Computed values

compound  space group  case  theory  result
niobium telluride Nb5Te8  C2/m, no. 12  -  r2SCAN+rVV10  calculated band gap 0.00 eV
cobalt carbodiimide  P6_3/mmc, no. 194  -  r2SCAN+U  largest atomic moment 2.58 μB; magnetisation 0.00 T; lead of parallel spins over the best other order -60 meV per magnetic atom
scheelite-type zirconium germanate  -  (001) surface plane  the study of adsorption in HSE06 (starting from r2SCAN's structures)  adsorption energy of H2O by HSE06 -0.81 eV; adsorption energy of NH3 by HSE06 -0.89 eV; adsorption energy of H2O less that of NH3 by HSE06 0.08 eV
YMg5Pd6  Cmmm  (120) surface  r²SCAN  surface energy 1.24 J/m2
Mg31TiO32  Pm-3m  -  r2SCAN0  volume 9.2 Å³/atom
copper tantalum oxide CuTa3O8  P2_1/c, no. 14  -  r²SCAN  net moment 0.00 μB/atom
double perovskite Ba2CoWO6  -  neutral vacant O site, O-rich regime  r²SCAN  defect formation energy 5.16 eV
mercury neptunium oxide Hg2NpO4  C2/c, no. 15  -  r2SCAN+rVV10  volume 17.2 Å³/atom